- gaseous CoMe(CO)⁺, quartet, cation of: carbonyl(methyl)cobalt: PBE0-D3(BJ)//ωB97X-D3(BJ) (remark: the doublet is spin-contaminated, so the true gap may differ much) electronic energy of the doublet relative to the quartet 0.29 eV
- aqueous conversion of [Si(C2H3NO2)(OH)3]⁻ (trigonal bipyramidal, singlet, ligand bound by 1 O on N and 1 carbonyl O) to [Si(C2H4NO2)(OH)4]⁻ (trigonal bipyramidal, singlet, ligand bound by 1 O on N, protonated at amide N), balanced by liquid water; ligand, in any protonation state: acetohydroxamate: ωB97M-V/SMD//B3LYP-D4 with no outer waters (remark: not checked against measurements) Gibbs energy change under standard-state conditions at 25 °C 21.8 kJ/mol
- gas-phase dissociative electron attachment e⁻ + ZnMe(OMe) → ZnMe⁻ + OCH3: ωB97M-V//ωB97X-D3(BJ) (remark: not checked against measurements) minimum energy thermochemically required for the reaction at 0 K 2.86 eV
- the gas-phase reaction Bi(iBu)3 → Bi(iBu)2 + iBu: a collision-limit estimate on r²SCAN-D4//PBE0-D3(BJ) (remark: not checked against measurements) log10(k∞,max/s⁻¹) at 200 °C 0.4, log10(k∞,max/s⁻¹) at 300 °C 4.0, log10(k∞,max/s⁻¹) at 400 °C 6.5